[PBE] Tl₂SbBi (P4/mmm, #123), +2% uniaxial strain along [001]: N(E) within ~0.2 eV of EF = 0.524 states/eV per atom, average electron speed at the Fermi level = 6.465 10⁵ m/s
[PBE+D4] FeB-type LaSi, at 4 GPa: N(E) within ~0.2 eV of EF = 0.806 states/eV per atom